First-principles data

| formula | symmetry | system | functional | remark | result |
|---|---|---|---|---|---|
| Co2 Ir2 Rh1 | P4/m | (1,1) superlattice | PET-OMat-S (machine-learned potential) | - | volume 13.0 Å³ per atom |
| Ti2C (dititanium carbide) | P-3m1 | - | DFT-PBEsol | - | energy of formation -0.66 eV per atom |
| α-silver gallate | - | - | vdW-DF2 | doubtful | hole mass (harmonic mean over directions) 0.720 m_e |
| Ag1 Au1 Pt6 | P4/mmm | (1,1) superlattice | DFT-r2SCAN | - | density 19.45 g/cm³; mean distance to the nearest neighbour 2.806 Å; lattice constant a 3.986 Å; lattice constant c 7.924 Å; mean distance from Ag to its 12 nearest neighbours 2.807 Å; mean distance from Au to its 12 nearest neighbours 2.819 Å |
| Co2 Fe1 Ru1 Sc8 | P21212 | (2,2) superlattice | rVV10 | - | density of states within about 0.4 eV of the Fermi level 1.096 states/eV per atom |
| Cd1 O1 Sc2 | R-3m | - | DFT-PBEsol | - | volume 16.2 Å³ per atom |
| NbW2Al | P4/mmm | - | DFT-PBEsol | - | bulk modulus 226 GPa |
| BaPt2Ag2Au | Cccm | - | r²SCAN+rVV10 | - | volume 20.6 Å³ per atom |